1. rutile-phase TiO2 containing 2 La in place of Ti and 2 Cl in place of O per 8 formula units, lowest-energy configuration found, relaxed to zero stress, space group P1, parent rutile axes with a ≤ b: r2SCAN+rVV10 (remark: this method missed its lab check; the rutile cell is probably only metastable; the rutile cell is partly reconstructed; undoped rutile TiO2 comes out much too soft) soft-mode frequency along a 125 cm-1, soft-mode frequency along b 125 cm-1, soft-mode frequency along c 142 cm-1, soft-mode share of the ionic permittivity along a 0.13, soft-mode share of the ionic permittivity along b 0.14, soft-mode share of the ionic permittivity along c 0.13
2. wurtzite Al0.67Sc0.33N alloyed with Zn at 8.33% of the metal sites and O at 8.33% of the non-metal sites, σ = 0, single SQS configuration, Al28Sc16Zn4N44O4: r2SCAN+rVV10 longitudinal sound speed along c at open circuit 8.25 km/s
3. gas-phase reaction Cd(OMe)2 → CdH(OMe) + HCHO: r2SCAN-D4//PBE0-D3(BJ) (remark: not checked against measurements) activation enthalpy at 298 K (one step) 136.6 kJ/mol
4. bare Si(100), with buckled dimers (p(2×2)), surface Si atom (bonded to 3 Si, and to C of the adsorbate; 0.4 Å below the adsorbate-free surface's top heavy atom) beside intact adsorbed Co(CO)3(NO), coverage 0.85 per nm²: r2SCAN+rVV10 shortest bond length Si-Si 2.33 Å, longest bond length Si-Si 2.38 Å, bond length Si-C (to the adsorbate) 1.99 Å
5. aqueous-phase hydrolysis of the In-N linkage by H3O⁺ in the In(OH)2(H2O)-NHIn(OH)2(H2O) cluster representing InN, 3 extra explicit H2O, [etchant] = 1 M, hydrolysis pathway: ωB97M-V/C-PCM//B3LYP-D4 (remark: this method missed its lab check; the change with temperature is unreliable; the metal has fewer neighbors than in many solids, so may react far more easily than its film; the metal may hold too few waters; ωB97M-V's barriers on metals are below measured ones; forms with a further bridge, which can be much lower, were left out) log10 of the Eyring rate per bond in s⁻¹ (80 °C, 1 mol/L of etchant) 0.2, log10 of the Eyring rate per bond in s⁻¹ (160 °C, 1 mol/L of etchant) 2.4
6. β-Si3N4(0001) (NH2: 6.0 nm⁻², NH: 6.0 nm⁻²), band of the antisymmetric N-H stretch of hydrogen-bonded NH2 bonded to two Si (one mode per cell) at the reacting site after the step N-MoF5* + NH3 → N-MoF4(NH2)* + HF (earlier: MoF6 binds at N-H and loses F as HF; one surface proton had also moved), 1.5 nm² supercell: PBEsol (remark: the product may have lower forms) mean length of the stretching bonds 1.063 Å
7. reaction MoCp(CO)2(NO)(g) + 3/2 O2(g) → Mo(s) + HCN(g) + 6 CO(g) + 2 H2(g): ωB97M(2) with measured sublimation enthalpies (remark: the same calculation in ωB97M-V missed its lab check) reaction enthalpy at 298 K -2.74 eV
8. α-Ga2O3 [R-3c], interstitial Co: HSE06 (remark: a lower state may be missing; less sure for a partly filled d or f shell; a charge may not be stable; the carriers may be the host's own; the host's gap may be too narrow; this method missed its lab check) transition level above valence band (+4/+3) 0.09 eV, transition level below conduction band (+4/+3) 4.55 eV
9. fluorinated m-HfO2(-111), F areal density 18.3 × 10¹⁴ cm⁻², ligand transfer F* + GeCl4 → Cl* + GeFCl3, which hands Cl to a top Hf atom (originally bonded to 5 F and 3 O), surface unit cell of 1.31 nm²: rev-vdW-DF2//r2SCAN+rVV10 (remark: r2SCAN+rVV10 missed its lab check on barriers; other bonds change too; the product has a lower form; the starting site has a lower form; the surface is metastable, as it has a lower form) overall barrier (largest rise from any state to a later one, desorption included) 1.74 eV
10. gas-phase DEA reaction WH2Cl3 + e⁻ → WHCl3⁻ + H: r2SCAN-D4//ωB97X-D3(BJ) (remark: not checked against measurements; a structure keeps a stray imaginary mode) thermochemical threshold energy at 0 K 0.49 eV
11. glassy HfSiO4, one He atom, guest stationary in the most stable position of one cell, its centre 2.76 Å from the nearest atom of the empty glass, nearest guest–host pair He–O at 2.76 Å: r2SCAN+rVV10 (remark: a learned potential made the glass) harmonic wavenumber of the guest with the glass held still (highest mode) 150 cm-1, harmonic wavenumber of the guest with the glass held still (2nd highest mode) 150 cm-1, harmonic wavenumber of the guest with the glass held still (3rd highest mode) 70 cm-1
12. non-crystalline In2O3, In atom (bonded to 5 O; 2.85 Å from the defect) at an O vacancy holding two H (charge +2; as one H on metal and a hydroxyl; the missing O was bonded to 4 In; nearest metals In at 2.0 Å, In at 2.1 Å, In at 2.7 Å, In at 2.8 Å and In at 3.8 Å): LAK on r2SCAN geometries (remark: such values missed their lab check, which had only other elements; a learned potential made the glass) quadrupole coupling C_Q of ¹¹⁵In 274 MHz
13. wurtzite AlN with Ca on 33.3% of the cation sites and V on 16.7% of the cation sites, stress-free, one quasi-random Al24Ca16V8N48 cell: r2SCAN (remark: not checked against measurements) lattice constant a 3.334 Å, lattice constant c 5.342 Å
14. substrate-free 1L-InSe with one adsorbed Bi atom: rev-vdW-DF2 (remark: such values missed their lab check) transition level above valence band (+2/+1) -0.30 eV, transition level below conduction band (+2/+1) 1.76 eV, transition level relative to the vacuum level (+2/+1) -6.46 eV, transition level above valence band (+1/0) 0.95 eV, transition level below conduction band (+1/0) 0.51 eV, transition level relative to the vacuum level (+1/0) -5.21 eV
15. the reaction TiBr4(g) + 3/2 SiH3Cl(g) → TiSi(s) + 1/2 SiHCl3(g) + 4 HBr(g): optB88-vdW//rev-vdW-DF2 (remark: this method missed its lab check, putting depositions too far uphill) electronic reaction energy 3.50 eV, reaction free energy with each gas at 1 bar (200 °C) 2.30 eV, reaction free energy with each gas at 1 bar (300 °C) 2.08 eV, reaction free energy with each gas at 1 bar (400 °C) 1.85 eV
16. am-Al2O3 with a surface OH concentration of 7.2 per nm², Ti atom (bonded to 4 Cl, and to 2 O of the surface) of intact adsorbed TiCl4, surface coverage 0.90 nm⁻²: r2SCAN+rVV10 (remark: one small patch, and a learned potential made the glass; the surface is metastable, as it has a lower form) shortest bond length Ti-Cl 2.20 Å, longest bond length Ti-Cl 2.31 Å, shortest bond length Ti-O (to the surface) 2.12 Å, longest bond length Ti-O (to the surface) 2.45 Å, height above the adsorbate-free surface's top heavy atom 0.0 Å
17. amorphous In-Ga-Zn-O (In:Ga:Zn = 3:1:1), Ga atom (neighbours O at 1.88, 1.96, 1.96 and 2.01 Å; H at 1.66 Å; nearest metal In at 2.95 Å; 1.66 Å from the defect) at an O vacancy holding one H (charge -1; as H on metal; the missing O was bonded to 3 In and 1 Ga; nearest metals Ga at 1.4 Å, In at 2.0 Å, In at 2.5 Å, In at 3.6 Å and Ga at 3.9 Å): HSE06 on r2SCAN geometries (remark: such values missed their lab check; a learned potential made the glass; metals trap two of the electrons, and in HSE06 such forms are almost never as stable as charge +1) quadrupole coupling C_Q of ⁷¹Ga 14.4 MHz, field-gradient asymmetry η 0.27
18. a-In-Ga-O (cation ratio In:Ga = 3:1), O atom (bonded to 4 In; 3.82 Å from the defect) at an O vacancy holding two H (charge +2; as one H on metal and a hydroxyl; the missing O was bonded to 1 In and 2 Ga; nearest metals Ga at 1.7 Å, Ga at 2.2 Å, In at 2.4 Å, In at 3.2 Å and Ga at 3.4 Å): r2SCAN (remark: such values missed their lab check; a learned potential made the glass; includes a lasting rearrangement of the glass) quadrupole coupling C_Q of ¹⁷O 1.20 MHz, field-gradient asymmetry η 0.48
19. RuHF4 adsorbed on Al-terminated RuAl(100): rev-vdW-DF2 net Bader charge on the adsorbate -2.90 e, work function change on adsorption (one adsorbate per 1.07 nm²) 1.51 eV, highest harmonic wavenumber of the adsorbate 1940 cm-1
20. hydroxylated α-cristobalite SiO2(101) (single silanols, 4.9 OH/nm²), C atom (in C9H23HfN3; bonded to 3 H and C; one of 3 alike) of the adsorbed product of the step O-Hf(NEtMe)3* + H → O-Hf(NEtMe)2(NMeCHMe)* + H2 (earlier: Hf(NEtMe)4 binds at O-H and loses NEtMe as HNEtMe), surface coverage 0.61 nm⁻²: PBEsol ΔSCF on r2SCAN+rVV10 geometries (remark: its lab check passed, but had no case like this; the product may have lower forms) core-level C 1s binding energy (from the vacuum level of the adsorbate-free surface, calibrated to one measured line) 290.07 eV
21. amorphous InGaZnO4, In atom (neighbours O at 2.00, 2.01, 2.03 and 2.09 Å; nearest metal Zn at 3.04 Å; 1.96 Å from the defect) at an O vacancy (charge +2; the missing O was bonded to 2 In and 1 Zn; nearest metals In at 2.0 Å, In at 2.1 Å, Zn at 2.8 Å, Zn at 3.5 Å and Ga at 3.6 Å): LAK on r2SCAN geometries (remark: such values missed their lab check, which had only other elements; a learned potential made the glass; includes a lasting rearrangement of the glass) quadrupole coupling C_Q of ¹¹⁵In -316 MHz, field-gradient asymmetry η 0.34
22. a-Ga-Zn-O (cation ratio Ga:Zn = 1:5), Zn atom (bonded to 4 O; 3.33 Å from the defect) at an O vacancy holding two H (charge 0; as two H on metals; the missing O was bonded to 4 Zn; nearest metals Zn at 1.7 Å, Zn at 1.8 Å, Zn at 2.8 Å, Zn at 2.9 Å and Zn at 3.7 Å): LAK on r2SCAN geometries (remark: such values missed their lab check; a learned potential made the glass) quadrupole coupling C_Q of ⁶⁷Zn 27.0 MHz
23. NiSi [Pnma], free-standing 0.67 nm thick (010) film, 4 atomic layers, with 3.5 N atoms/nm² adsorbed in an ordered layer on the top face: RPBE on rescaled r2SCAN geometries (remark: not checked against measurements) adsorption energy per N atom (against ½ N2, negative if bound, without zero-point energy) -0.64 eV
24. an isolated pair of neutral Ca and Cu atoms, lowest electronic state found, relative to the separate atoms: scalar-relativistic r2SCAN (remark: not checked against measurements) interaction energy (1.1 Å apart) 45.34 eV, interaction energy (1.2 Å apart) 28.37 eV, interaction energy (1.3 Å apart) 17.66 eV, interaction energy (1.4 Å apart) 10.98 eV, interaction energy (1.5 Å apart) 6.814 eV, interaction energy (1.6 Å apart) 4.068 eV
25. formation of the H⁺ fragment ion from gaseous FSO3H⁺ by neutral loss of OSFO2, parent molecule: fluorosulfonic acid: ωB97M-V//ωB97X-D3(BJ) (remark: not checked against measurements) dissociation energy at 0 K 6.07 eV
26. Cl transfer to the surface, SiCl2OC(CH3)(CHC(CH3)(O))* → SiClOC(CH3)(CHC(CH3)(O))* + Cl*, on Si-terminated CoSi2(111): harmonic transition-state theory on RPBE//rev-vdW-DF2 log10 of the forward rate constant in s⁻¹ (200 °C) 11.5, log10 of the forward rate constant in s⁻¹ (300 °C) 11.7, log10 of the forward rate constant in s⁻¹ (400 °C) 11.9, log10 of the backward rate constant in s⁻¹ (300 °C, per site at unit coverages) 12.6
27. C40 moly disilicide, boron at an interstitial site (B_i): DD-RSH-CAM (remark: an unsure finite-size correction; a lower state may be missing; a charge may not be stable; this method missed its lab check) transition level above valence band (+3/+2) 0.20 eV, transition level below conduction band (+3/+2) 0.16 eV, transition level above valence band (+2/+1) 0.27 eV, transition level below conduction band (+2/+1) 0.09 eV
28. F-43m GaAs host with beryllium incorporated at 1.56% of the gallium lattice positions (3.4×10²⁰ cm⁻³), periodically repeated neutral dopants, lattice constants fixed at the undoped r2SCAN values, no SOC: LAK on r2SCAN geometries (remark: not checked against measurements) Fermi level below the valence band edge (undoped host with as many holes in rigid bands) 0.141 eV, density of states at the Fermi level (undoped host with as many holes in rigid bands) 3.7e+21 per eV per cm³
29. Ir(cyclo-CCHCHCHCH)(C2H4)2 adsorbed on the Ir(111) surface: RPBE//rev-vdW-DF2 (remark: the same calculation in rev-vdW-DF2 missed its lab check) formation energy (against Ir(s), CH4(g) and H2(g)) 10.78 eV
30. gas-phase dissociative ionization e⁻ + ZnMe2(OMe2) → ZnMe2 + Me2O⁺ + 2 e⁻: ωB97M-V//ωB97X-D3(BJ) (remark: not checked against measurements) thermochemical threshold energy at 0 K 9.98 eV
31. gas-phase reaction MoH2Cp2 + cyclo[OSiH2OSiH2OSiH2OSiH2] → MoH(OSiH2OSiH2OSiH2OSiH3)Cp2, second reactant: a molecular model of a siloxane ring of four Si; surface modeled: silica: PW6B95-D3(BJ)//ωB97X-D3(BJ) (remark: not checked against measurements) reaction enthalpy at 298 K 79.4 kJ/mol
32. gas-phase dissociation Zr(vinyl)(OMe)3 → Zr(OMe)3 + C2H3: r2SCAN-D4//ωB97X-D3(BJ) (remark: not checked against measurements) bond dissociation energy at 0 K 3.18 eV